{"compound": "diamond cubic elemental silicon", "space_group": "Fd-3m, No. 227", "system": "C–Zn defect pair (C_i–Zn_Si), charge -1, spin 1/2, about C2v symmetry, nucleus: Si with 4 Si at 2.37 to 2.46 Å, 3.84 Å from the atom with the most spin, mean of 2 alike", "method": "HSE06 hybrid DFT", "remark": "a lower, rearranged state exists", "spin density integrated over the atom's Voronoi cell [electrons]": 0.002, "s-projected spin magnetization within the atom's PAW sphere [electrons]": -0.001, "site-projected net spin of p character (PAW sphere) [electrons]": -0.001}
{"compound": "a-HfO2 with 6.7 OH/nm²", "system": "etch step HCl(g) → Cl (on 1 Hf) + H (on 1 O) (HCl splitting its H-Cl bond, starting over Hf and O), surface unit cell of 1.19 nm²", "method": "r2SCAN+rVV10", "remark": "not checked against measurements; one patch of a glass that a learned potential made", "reactant adsorption energy before reaction (negative means binding) [eV]": -0.45, "E(product) − E(separated reactants) [eV]": -1.16}
{"compound": "carborundum", "space_group": "F-43m, No. 216", "system": "C-site As at the (111) ESF, net charge +1 e", "method": "r2SCAN meta-GGA", "QTAIM charge of As in the site adjacent to the fault plane [e]": -2.03, "shortest interatomic distance from As at the site adjacent to the fault plane (closest site) [Å]": 2.196, "Bader charge of As far from the fault [e]": -2.02, "shortest interatomic distance to As at a site far from the fault [Å]": 2.192}
{"compound": "lone Al ad-atom on Cu(100)", "method": "r2SCAN+rVV10", "energy change upon incorporation by exchange with a surface atom [eV]": -0.136}